First-principles data

bixbyite In2O3 [Ia-3], Pd on In's site, charge +1, on the In site with 6 O at 2.18 Å; r²SCAN (remark: such values missed their lab check, which had only other elements); In 3d binding-energy shift from the defect-free crystal in the initial-state approximation (average of 6 atoms 3.3 Å from the defect center): 0.37 eV; In 3d binding-energy shift from the defect-free crystal in the initial-state approximation (average of 4 atoms 3.8 Å from the defect center): 0.37 eV